Q: What does r2SCAN give for an O atom (bonded to 3 Ga; 3.23 Å from the defect) at interstitial H (charge -1; as a hydroxyl; nearest metals In at 2.5 Å, Ga at 2.6 Å, Ga at 2.6 Å, In at 3.0 Å and Ga at 3.2 Å) in amorphous In-Ga-O with In:Ga = 1:5 (remark: not checked against measurements; a learned potential made the glass; metals trap two of the electrons, and in HSE06 such forms are almost never as stable as charge +1; without the cell's charged background, about 0.2 eV higher per unit of positive charge; with the core hole its sign may differ)?
A: The initial-state O 1s binding-energy shift (relative to its element's mean in the defect-free film) is -0.15 eV and the initial-state O 1s binding-energy shift (relative to the same atom without the defect) is 0.05 eV.

Q: What does r2SCAN give for an O atom (bonded to 4 In; 3.90 Å from the defect) at an O vacancy with one H 3.6 Å away (charge -1; as H on metal; the missing O was bonded to 3 In and 1 Zn; the metals nearest to the vacant site are In at 1.7 Å, In at 2.0 Å, In at 2.3 Å, In at 3.5 Å and In at 3.9 Å) in amorphous mixed oxide of indium, gallium and zinc in the atomic proportions 10:1:1 (remark: such values missed their lab check; a learned potential made the glass; it may ionize in a larger cell; metals trap two of the electrons, and in HSE06 such forms are almost never as stable as charge +1)?
A: The quadrupole coupling C_Q of ¹⁷O is 1.62 MHz and the field-gradient asymmetry η is 0.83.

Q: What does r2SCAN+rVV10 give for a stepped Pt(100) surface with a single Al adatom at a close-packed step (remark: this method missed its lab check on barriers; the program warned about an electronic state)?
A: The hopping barrier on the upper terrace is 1.313 eV, the hopping barrier along the step's foot is 0.793 eV, the barrier for descending the step by a hop, from its upper edge is 1.306 eV, the Ehrlich-Schwoebel barrier by a hop (descent saddle less terrace saddle) is 0.198 eV, the barrier for descending the step by exchange, from its upper edge is 0.587 eV and the Ehrlich-Schwoebel barrier by exchange (descent saddle less terrace saddle) is -0.521 eV.

Task: estimate the PBEsol (partly with r2SCAN force constants) + T-matrix and Boltzmann transport result for a S substitutional (S_Ge) in Ge (germanium) (N_defect = 1e20 cm^-3, charge state +2, free-carrier scattering omitted) (remark: the same calculation in r2SCAN missed its lab check on dopants that give free carriers; from a small supercell, whose images affect the defect strongly; the host's gap nearly or wholly closes in this functional; the force constants are rough; sensitive to a small gap between the defect's levels).
Answer: reduction of the lattice thermal conductivity at 300 K 20 % and added thermal resistivity at 300 K 5.2 m K/kW

Q: What does r2SCAN give for a Sb substitutional (Sb_Ta) in cubic Ta (tantalum) [Im-3m, #229]?
A: The Bader charge of Sb is -1.02 e, the magnetic moment of Sb is 0 μB, the relaxation volume is 2.8 Å³ and the shortest Sb-Ta distance is 2.94 Å.

Q: What does r2SCAN give for an O atom (bonded to 2 In and 1 Ga; 3.72 Å from the defect) at an O vacancy holding one H (charge -1; as H on metal; the missing O was bonded to 2 In and 2 Ga; nearest metals In at 1.9 Å, Ga at 1.9 Å, Ga at 2.1 Å, In at 2.6 Å and Ga at 3.5 Å) in amorphous In-Ga-O with In:Ga = 2:1 (remark: not checked against measurements; a learned potential made the glass; metals trap two of the electrons, and in HSE06 such forms are almost never as stable as charge +1; without the cell's charged background, about 0.2 eV higher per unit of positive charge; with the core hole its sign may differ)?
A: The initial-state O 1s binding-energy shift (relative to its element's mean in the defect-free film) is -0.60 eV and the initial-state O 1s binding-energy shift (relative to the same atom without the defect) is 0.11 eV.

Task: estimate the r2SCAN+rVV10 result for the etch step (*N)2SiF2 + HCl(g) → (*N)SiClF2 + *NH (HCl breaking the Si-N back bond; once the site has reacted with 1 HF) on NH2/NH-terminated a-Si3N4 (4.3 NH2 nm⁻², 4.3 NH nm⁻²) (reacting Si: initial d(Si-F) = 1.59, 1.60 Å, d(Si-N) = 1.71, 1.73 Å, 1.71 Å bond broken, 1.16 nm² supercell) (remark: its edge-sharing tetrahedra may be unusually reactive; one patch of a glass that a learned potential made; one site of one small amorphous model; the surface is metastable, as it has a lower form).
Answer: theoretical gap of the thin slab with its surface states (with the products adsorbed) 3.89 eV

Task: estimate the HSE06 result for the Ca–vacancy complex (Ca_Ga–Vac_O) in β-gallium(III) oxide [C2/m, #12] (charge 0, spin 1/2, on the O site with 3 Ga at a mean 1.91 Å and the Ga site with 6 O at a mean 2.00 Å, about C1 symmetry, nucleus: O with 3 Ga at 1.86 to 1.92 Å, 3.5 Å from the atom with the most spin) (remark: this charge is never the stable one).
Answer: principal ¹⁷O hyperfine value (smallest in size) -15.1 MHz, principal ¹⁷O hyperfine value (middle in size) -15.2 MHz, principal ¹⁷O hyperfine value (largest in size) -21.3 MHz and core-polarization part of the isotropic ¹⁷O hyperfine coupling 1.19 MHz

Q: What does r2SCAN+rVV10//rev-vdW-DF2 give for the Langmuir–Hinshelwood step MoF6* + Si(CH3)3* → MoF5* + SiF(CH3)3* on Mo(110) (remark: the same calculation in rev-vdW-DF2 missed its lab check; an adsorbed state has a lower form, perhaps behind a barrier; a lower minimum lies just before the saddle; only an estimate, as no saddle converged; further bonds break past the saddle)?
A: The activation barrier from the separately adsorbed reactants is 0.16 eV.

Task: estimate the LC-ωPBE-D3(BJ)/SMD//B3LYP-D4 with no outer waters and a literature proton hydration energy result for the aqueous half-reaction [Cu(NH3)5(H2O)]³⁺ + e⁻ ⇌ [Cu(NH3)5]²⁺ + H2O (remark: the same calculation in ωB97M-V/SMD missed its lab check; the method's mean absolute error on like measurements is 0.44 V).
Answer: standard reduction potential vs SHE 2.36 V

Q: What does r2SCAN give for an added Cu atom in a-TaC (relaxed from the largest voids, site-averaged) (remark: not checked against measurements; a learned potential made the glass; an estimate, as the glass settled further at some sites; the glass settled further at some sites)?
A: The solution energy (against bulk Cu) is 0.00 eV.

Task: estimate the HSE06 on r2SCAN geometries result for As on Si's site at the perfect 60° dislocation in Si [Fd-3m] (Burgers vector 1/2⟨110⟩, line along ⟨110⟩, glide plane (111), core structure: glide set, with a 5/7 ring and its core atoms paired along the line, one defect per 15.4 Å of line) (remark: not checked against measurements).
Answer: most stable charge state (at the core, Fermi level at mid-gap) 1 e and most stable charge state (in the bulk, Fermi level at mid-gap) 1 e

Q: What does PBEsol give for S/Hf(0001) (single adatom)?
A: The distance to the nearest Hf atom (at its lowest site) is 2.51 Å, the height above the clean surface's outermost atom (at its lowest site) is 1.70 Å, the magnitude of its Hirshfeld spin moment (at its lowest site) is 0.00 μB and the energy in the hcp hollow less that in the fcc hollow is 0.171 eV.

Task: estimate the r2SCAN ΔSCF on r2SCAN+rVV10 geometries result for an N atom (in C4H13N2Si; bonded to 2 C and Si, and to Ga of the surface) of reacted SiH(NMe2)3 (split into C4H13N2Si (on Ga and N) and C2H6N (on Ga)) on bare GaN (10-10) substrate (coverage 1.01 × 10¹⁴ cm⁻²) (remark: its lab check passed, but had no case like this; other products may be lower).
Answer: core-level N 1s binding energy (from the vacuum level of the adsorbate-free surface, calibrated to one measured line) 404.58 eV, core-level N 1s binding-energy shift (relative to the substrate's own line) 2.79 eV, initial-state part of the N 1s shift (relative to the substrate's own line) 1.79 eV and final-state (screening) part of the N 1s shift (relative to the substrate's own line) 1.00 eV

Q: What does r2SCAN with HSE06 band edges give for Rh at the Al position (Rh_Al) in YAG garnet (substitutional site 16a, coordination number 6 with O ligands, mean bond length at the site 1.92 Å) (remark: less sure for a partly filled d or f shell; the host's gap may be too narrow)?
A: The transition level above valence band (-1/-2) is 5.52 eV and the transition level below conduction band (-1/-2) is 0.74 eV.

Task: estimate the r2SCAN result for an O atom (bonded to 2 Ga and 1 Zn; 3.77 Å from the defect) at an O vacancy (charge 0; the missing O was bonded to 1 Ga and 2 Zn; nearest metals Ga at 1.5 Å, Zn at 1.8 Å, Zn at 2.1 Å, Ga at 2.8 Å and Ga at 3.3 Å) in amorphous Ga-Zn oxide (Ga:Zn = 1:1) (remark: such values missed their lab check; a learned potential made the glass).
Answer: quadrupole coupling C_Q of ¹⁷O 4.62 MHz and field-gradient asymmetry η 0.36